We ran ωB97M-V (Psi4) on the F₂(HO)Si-OSiH₃ molecule and found that its energy of reaction with the CF radical is -1.542 eV.
When the HF₂Si-OSiF₃ molecule is calculated with CCSD(T) (Psi4, jul-cc-pV(D+d)Z), the energy of reaction with the CF radical is -1.421 eV.